Simulation summary

Task: estimate the DFT-r2SCAN result for Sc4ZrS (space group C2/c) (at 1 GPa).
Answer: density of electronic states g(E) within roughly 0.4 eV on either side of the Fermi level 0.947 states/eV per atom